Simulation summary

PbSn2SSe2 (space group P-3m1), -2.4% biaxial strain in the (11-20) plane | optB86b-vdW | calculated E_gap: 0.00 eV
Mo2BiTlO6 (space group Pmm2, No. 25), +1.5% isotropic strain within the (100) plane | rev-vdW-DF2 | calculated E_gap: 0.00 eV
Cd2SbI (space group R-3m, No. 166) | LDA | calculated E_gap: 0.00 eV
AuPt (space group Pm-3m, No. 221) | PBE | calculated E_gap: 0.00 eV [measured: Au0.5Pt0.5 (alloy): band gap 0 eV (metallic, no gap)]